Simulation summary

compound & symmetry & case & functional & result \\
\hline
LuTiTaO6 & P-31c & on the lattice of LaTiTaO6 & hybrid DFT (HSE06) & calculated band gap 4.85 eV \\
Sr2Ni3O8 & C2/m, no. 12 & - & hybrid DFT (HSE06) & calculated smallest direct gap 2.541 eV \\